DFT results

Task: estimate the r2SCAN+rVV10 result for KAsS3 (P2_1).
Answer: average QTAIM charge of K 0.84 e, average QTAIM charge of As 0.75 e and average QTAIM charge of S -0.53 e

Task: estimate the r2SCAN meta-GGA result for Hf3IrC (Cmcm).
Answer: average QTAIM charge of Hf 1.59 e, average QTAIM charge of Ir -2.52 e and average QTAIM charge of C -2.24 e

Task: estimate the r2SCAN meta-GGA result for Ta2Rh3Pt3 (Pmmm).
Answer: average QTAIM charge of Ta 1.73 e, average QTAIM charge of Rh -0.39 e and average QTAIM charge of Pt -0.76 e

Q: What does r2SCAN+U give for Mn3(P2O7)2 (P-1)?
A: The average QTAIM charge of Mn is 1.82 e, the average QTAIM charge of P is 3.89 e and the average QTAIM charge of O is -1.50 e.

Q: What does r2SCAN+rVV10 give for HTeSe2 (C2/m)?
A: The average QTAIM charge of H is -0.05 e, the average QTAIM charge of Te is 0.60 e and the average QTAIM charge of Se is -0.27 e.

Q: What does r2SCAN meta-GGA give for Sc4RhAg3 (P4/mmm)?
A: The average QTAIM charge of Sc is 1.55 e, the average QTAIM charge of Rh is -1.83 e and the average QTAIM charge of Ag is -1.46 e.

Q: What does r2SCAN meta-GGA give for Nb2Ni3Pt4 (C2/m)?
A: The average QTAIM charge of Nb is 1.56 e, the average QTAIM charge of Ni is -0.02 e and the average QTAIM charge of Pt is -0.76 e.

Q: What does r2SCAN meta-GGA give for VCr2B6 (P6/mmm)?
A: The average QTAIM charge of V is 1.33 e, the average QTAIM charge of Cr is 1.13 e and the average QTAIM charge of B is -0.60 e.

Task: estimate the r2SCAN meta-GGA result for YPdAgAu (F-43m).
Answer: average QTAIM charge of Y 1.81 e, average QTAIM charge of Pd -0.74 e, average QTAIM charge of Ag -0.12 e and average QTAIM charge of Au -0.95 e

Q: What does r2SCAN meta-GGA give for La4B6O15 (C2/c)?
A: The average QTAIM charge of La is 2.24 e, the average QTAIM charge of B is 2.43 e and the average QTAIM charge of O is -1.57 e.

Q: What does r2SCAN meta-GGA give for Nb2Ni2Rh (P4/mbm)?
A: The average QTAIM charge of Nb is 1.33 e, the average QTAIM charge of Ni is -0.89 e and the average QTAIM charge of Rh is -0.86 e.

Q: What does r2SCAN meta-GGA give for Ti2CrRu (P4/mmm)?
A: The average QTAIM charge of Ti is 1.21 e, the average QTAIM charge of Cr is -0.80 e and the average QTAIM charge of Ru is -1.63 e.

Q: What does r2SCAN meta-GGA give for CsAsP2O8 (P-3)?
A: The average QTAIM charge of Cs is 0.92 e, the average QTAIM charge of As is 3.06 e, the average QTAIM charge of P is 3.88 e and the average QTAIM charge of O is -1.47 e.

Task: estimate the r2SCAN meta-GGA result for EuPt2As2 (P4/nmm).
Answer: average QTAIM charge of Eu 1.47 e, average QTAIM charge of Pt -0.70 e and average QTAIM charge of As -0.03 e

Q: What does r2SCAN meta-GGA give for HfSb (P6_3/mmc)?
A: The average QTAIM charge of Hf is 1.42 e and the average QTAIM charge of Sb is -1.42 e.

Task: estimate the r2SCAN+rVV10 result for N2S3Cl2 (P2_1).
Answer: average QTAIM charge of N -1.46 e, average QTAIM charge of S 1.28 e and average QTAIM charge of Cl -0.46 e

Task: estimate the r2SCAN meta-GGA result for Ag2TiI6O18 (R-3).
Answer: average QTAIM charge of Ag 0.79 e, average QTAIM charge of Ti 2.39 e, average QTAIM charge of I 2.70 e and average QTAIM charge of O -1.12 e

Q: What does r2SCAN+rVV10 give for RaSrBiI (R3m)?
A: The average QTAIM charge of Ra is 1.35 e, the average QTAIM charge of Sr is 1.44 e, the average QTAIM charge of Bi is -1.91 e and the average QTAIM charge of I is -0.88 e.

Q: What does r2SCAN meta-GGA give for Zr2VRh (P4/mmm)?
A: The average QTAIM charge of Zr is 1.17 e, the average QTAIM charge of V is -0.55 e and the average QTAIM charge of Rh is -1.78 e.

Q: What does r2SCAN meta-GGA give for Ca3La2Mg4 (P-3m1)?
A: The average QTAIM charge of Ca is 1.17 e, the average QTAIM charge of La is 0.42 e and the average QTAIM charge of Mg is -1.09 e.

Q: What does r2SCAN meta-GGA give for Pt9GaAl2 (P4/mmm)?
A: The average QTAIM charge of Pt is -0.59 e, the average QTAIM charge of Ga is 0.97 e and the average QTAIM charge of Al is 2.18 e.

Task: estimate the r2SCAN+rVV10 result for C32H30Cl2N6Pd (C2).
Answer: average QTAIM charge of N -0.56 e, average QTAIM charge of H 0.07 e, average QTAIM charge of Pd 0.54 e, average QTAIM charge of C 0.06 e and average QTAIM charge of Cl -0.65 e

Task: estimate the r2SCAN meta-GGA result for Y11Ta5O28 (C2/m).
Answer: average QTAIM charge of Y 2.26 e, average QTAIM charge of Ta 2.86 e and average QTAIM charge of O -1.40 e

Q: What does r2SCAN meta-GGA give for Zr2TiZn2 (Cmmm)?
A: The average QTAIM charge of Zr is 0.81 e, the average QTAIM charge of Ti is 0.41 e and the average QTAIM charge of Zn is -1.01 e.